Calculations on Ta diffusing by the vacancy mechanism in ruthenium aluminide (Pm-3m) (starting from an Ta_Ru–V_Ru pair, whose minimum-energy arrangement puts Ta on the Al sublattice) with r²SCAN (remark: not checked against measurements; an upper bound; activation energies built on it missed their lab check) yield a migration energy for three-dimensional diffusion of 2.74 eV and a maximum saddle-point energy of the dopant-moving jumps, with the lowest dopant–vacancy pair as zero of 2.29 eV. With optB86b-vdW on r2SCAN geometries, we obtain for Ti diffusing by the vacancy mechanism in dinickel silicide (Pnma) (substitutional on the Ni site, paired with a Ni vacancy, b < a < c setting) (remark: not checked against measurements; activation energies built on it missed their lab check) an Em along [010] of 1.64 eV, an upper bound on the migration barrier within the (100) plane of 1.81 eV, an Em (3D), upper bound of 1.83 eV and a maximum saddle-point energy of the dopant-moving jumps, with the lowest dopant–vacancy pair as zero of 1.18 eV. Calculations on diffusion of the interstitial O in bulk IrAl with r²SCAN (remark: this method missed its lab check) yield a migration barrier Em of 0.26 eV. With GGA-PBEsol, we obtain for C migration by the vacancy mechanism in theta-TaN (P-6m2) (path: the lowest for long-range travel within one plane, on N's site, paired with a vacancy of N) (remark: a doubtful electronic state; not checked against measurements) a diffusion barrier of 4.13 eV.